DFT results

formula; space group; system; method; remark; result
wurtzite aluminium nitride; P63mc, no. 186; vacancy–Y defect pair (V(N)–Y(Al)), charge -1, spin 1, about Cs symmetry, nucleus: Al with 3 N at 1.90 to 1.95 Å, 2.85 Å from the atom with the most spin; r2SCAN on HSE06 geometries; the ground state is unsure; "quadrupole coupling eQVzz/h of ²⁷Al 5.14 MHz; net spin on the atom (in its Voronoi cell) 0.281 electrons"
SiO2(101) (α-cristobalite, 4.9 single silanols/nm²); -; band of the O-H stretch of OH bonded to Hf and Si (one mode per cell) at the reacting site after the step Hf-O-H* + SiH(NMe2)3 → Hf-O-SiH(NMe2)2* + HNMe2 (earlier: HfCl4 binds at O-H and loses Cl as HCl, then H2O replaces the grafted group's Cl with OH, releasing HCl (three times)), cell area 1.6 nm²; r2SCAN+rVV10; "not checked against measurements; the product may have lower forms"; infrared intensity (per cell, field normal to the surface) 8.2 km/mol
bare m-HfO2(-111); -; band of the antisymmetric Hf-O stretch of O bonded to four Hf (one mode per cell) at the reacting site after the step HfCl3* → HfCl2* + Cl* (earlier: HfCl4 dissociates at its bond to Cl), cell area 1.3 nm²; PBEsol; "such values missed their lab check in r2SCAN+rVV10; the product may have lower forms; less sure, as it couples to atoms that were held"; harmonic wavenumber 548 cm-1